Simulation summary

| Compound | Symmetry | Theory | Calculated bandgap [eV] |
|---|---|---|---|
| CsLiH2 | Fd-3m | DFT (r2SCAN) | 4.14 |
| NaGeI3 | R3c, rhombohedral | hybrid DFT (HSE06) | 2.23 |